Simulation summary

Sc2HfCu4Ge4 (Immm, No. 71)
functional: r²SCAN
electric field gradient V_zz at Sc: 1.23 ×10²¹ V/m²
(V_xx − V_yy)/V_zz at the Sc site: 0.10
unsigned quadrupole coupling constant (QCC) of Sc: 6.56 MHz
maximum scandium nuclear quadrupole resonance (NQR) frequency: 1.41 MHz
electric field gradient V_zz at Hf: 6.53 ×10²¹ V/m²
(V_xx − V_yy)/V_zz at the Hf site: 0.39

Ba3Ga2 (C2/c, No. 15)
functional: r²SCAN
electric field gradient V_zz at Ga: -4.75 ×10²¹ V/m²
(V_xx − V_yy)/V_zz at the Ga site: 0.13
unsigned quadrupole coupling constant (QCC) of Ga: 19.6 MHz
maximum gallium nuclear quadrupole resonance (NQR) frequency: 9.85 MHz

Li2BaZn2Si2 (R-3m)
functional: r²SCAN
electric field gradient V_zz at Li: -0.02 ×10²¹ V/m²
electric field gradient V_zz at Ba: -6.09 ×10²¹ V/m²
(V_xx − V_yy)/V_zz at the Ba site: 0.00
unsigned quadrupole coupling constant (QCC) of Ba: 34.7 MHz
maximum barium nuclear quadrupole resonance (NQR) frequency: 17.4 MHz
electric field gradient V_zz at Zn: 10.1 ×10²¹ V/m²

NaSF5 (Pnma)
functional: r²SCAN
electric field gradient V_zz at Na: 0.63 ×10²¹ V/m²
(V_xx − V_yy)/V_zz at the Na site: 0.83
unsigned quadrupole coupling constant (QCC) of Na: 1.60 MHz
maximum sodium nuclear quadrupole resonance (NQR) frequency: 0.886 MHz
electric field gradient V_zz at S: -14.2 ×10²¹ V/m²
(V_xx − V_yy)/V_zz at the S site: 0.02

La8CN3 (C2/m, No. 12)
functional: r²SCAN+rVV10
electric field gradient V_zz at C: 0.12 ×10²¹ V/m²
(V_xx − V_yy)/V_zz at the C site: 0.40

PbHf(AsO4)2 (C2/m, No. 12)
functional: r²SCAN
electric field gradient V_zz at Pb: -17.0 ×10²¹ V/m²
(V_xx − V_yy)/V_zz at the Pb site: 0.66
electric field gradient V_zz at Hf: -17.7 ×10²¹ V/m²
(V_xx − V_yy)/V_zz at the Hf site: 0.21
unsigned quadrupole coupling constant (QCC) of Hf: 1442 MHz
maximum hafnium nuclear quadrupole resonance (NQR) frequency: 308 MHz

SrMgPt2Ge2 (P-3m1, No. 164)
functional: r²SCAN
electric field gradient V_zz at Sr: -2.45 ×10²¹ V/m²
(V_xx − V_yy)/V_zz at the Sr site: 0.00
unsigned quadrupole coupling constant (QCC) of Sr: 18.1 MHz
maximum strontium nuclear quadrupole resonance (NQR) frequency: 3.01 MHz
electric field gradient V_zz at Mg: 0.97 ×10²¹ V/m²
(V_xx − V_yy)/V_zz at the Mg site: 0.00

Sc3Ag2Al (P4/mmm)
functional: r²SCAN
electric field gradient V_zz at Ag: -0.14 ×10²¹ V/m²
(V_xx − V_yy)/V_zz at the Ag site: 0.00
electric field gradient V_zz at Al: -0.86 ×10²¹ V/m²
(V_xx − V_yy)/V_zz at the Al site: 0.00
unsigned quadrupole coupling constant (QCC) of Al: 3.05 MHz
maximum aluminum nuclear quadrupole resonance (NQR) frequency: 0.914 MHz

Nb4AlSnC2 (P-6m2, No. 187)
functional: r²SCAN
electric field gradient V_zz at Al: -4.30 ×10²¹ V/m²
(V_xx − V_yy)/V_zz at the Al site: 0.00
unsigned quadrupole coupling constant (QCC) of Al: 15.3 MHz
maximum aluminum nuclear quadrupole resonance (NQR) frequency: 4.58 MHz
electric field gradient V_zz at Sn: -25.7 ×10²¹ V/m²
(V_xx − V_yy)/V_zz at the Sn site: 0.00

TaI5Cl6 (P-1, No. 2)
functional: r²SCAN+rVV10
electric field gradient V_zz at Ta: 9.48 ×10²¹ V/m²
(V_xx − V_yy)/V_zz at the Ta site: 0.62
unsigned quadrupole coupling constant (QCC) of Ta: 726 MHz
maximum tantalum nuclear quadrupole resonance (NQR) frequency: 149 MHz

C18H20MnN4O6S2 (P-1, No. 2)
functional: r²SCAN+rVV10
electric field gradient V_zz at Mn: -2.31 ×10²¹ V/m²
(V_xx − V_yy)/V_zz at the Mn site: 0.22
unsigned quadrupole coupling constant (QCC) of Mn: 18.4 MHz
maximum manganese nuclear quadrupole resonance (NQR) frequency: 5.47 MHz
electric field gradient V_zz at S: 20.2 ×10²¹ V/m²
(V_xx − V_yy)/V_zz at the S site: 0.06

LaPt2Al4Si (P4/nmm, No. 129)
functional: r²SCAN
electric field gradient V_zz at La: 14.9 ×10²¹ V/m²
(V_xx − V_yy)/V_zz at the La site: 0.00
unsigned quadrupole coupling constant (QCC) of La: 74.2 MHz
maximum lanthanum nuclear quadrupole resonance (NQR) frequency: 15.9 MHz
electric field gradient V_zz at Al: 2.03 ×10²¹ V/m²
(V_xx − V_yy)/V_zz at the Al site: 0.41

ordered K0.5Na2.5P (Immm, No. 71)
functional: r²SCAN+rVV10
electric field gradient V_zz at K: 3.34 ×10²¹ V/m²
(V_xx − V_yy)/V_zz at the K site: 0.01
unsigned quadrupole coupling constant (QCC) of K: 4.87 MHz
maximum potassium nuclear quadrupole resonance (NQR) frequency: 2.43 MHz
electric field gradient V_zz at P: 2.54 ×10²¹ V/m²
(V_xx − V_yy)/V_zz at the P site: 0.42

V2NiIr9 (P4/mmm, No. 123)
functional: r²SCAN
electric field gradient V_zz at V: 0.10 ×10²¹ V/m²
(V_xx − V_yy)/V_zz at the V site: 0.07
unsigned quadrupole coupling constant (QCC) of V: 0.129 MHz
maximum vanadium nuclear quadrupole resonance (NQR) frequency: 0.028 MHz
electric field gradient V_zz at Ni: -1.94 ×10²¹ V/m²
(V_xx − V_yy)/V_zz at the Ni site: 0.04

ordered K1.5Na0.5S (Ibam, No. 72)
functional: r²SCAN+rVV10
electric field gradient V_zz at Na: -0.163 ×10²¹ V/m²
(V_xx − V_yy)/V_zz at the Na site: 0.40
unsigned quadrupole coupling constant (QCC) of Na: 0.411 MHz
maximum sodium nuclear quadrupole resonance (NQR) frequency: 0.211 MHz
electric field gradient V_zz at S: 1.47 ×10²¹ V/m²
(V_xx − V_yy)/V_zz at the S site: 0.96

Ta4Ge2C (Pbam, No. 55)
functional: r²SCAN
electric field gradient V_zz at Ge: -9.05 ×10²¹ V/m²
(V_xx − V_yy)/V_zz at the Ge site: 0.34
unsigned quadrupole coupling constant (QCC) of Ge: 42.9 MHz
maximum germanium nuclear quadrupole resonance (NQR) frequency: 7.09 MHz
electric field gradient V_zz at C: -0.32 ×10²¹ V/m²
(V_xx − V_yy)/V_zz at the C site: 0.31